HSE06 predicts that a V$_{\mathrm{P}}$ center in cubic Ga$_4$As$_3$P (P$\bar{4}$3m) (remark: further charges may be stable) has a (+3/+1) CTL above the VBM of 0.19 eV, a (+3/+1) CTL below the CBM of 1.48 eV, a (+1/-1) CTL above the VBM of 0.84 eV, a (+1/-1) CTL below the CBM of 0.83 eV, a (-1/-3) CTL above the VBM of 1.60 eV and a (-1/-3) CTL below the CBM of 0.07 eV.

PBE0 predicts that Hf on Al's site next to Hf on Al's site in θ-Al2O3 (C2/m) (remark: the host may rearrange around Hf_Al–Hf_Al(-1); the host may rearrange around Hf_Al–Hf_Al(-2)) has a (-1/-2) CTL above the VBM of 6.40 eV.